{"compound": "KSnSb", "space_group": "R3m, #160", "method": "r2SCAN+rVV10", "formation energy [eV per atom]": -0.4}
{"compound": "Cs3Zr4Se8", "space_group": "R3m, #160", "method": "r2SCAN+rVV10", "formation energy [eV per atom]": -1.6}
{"compound": "La4RuPb12", "space_group": "Im-3m, #229", "system": "ISPIN = 1", "method": "r²SCAN", "formation energy [eV per atom]": -0.4}
{"compound": "K4BeSb2", "space_group": "R-3m", "method": "r²SCAN", "formation energy [eV per atom]": -0.5}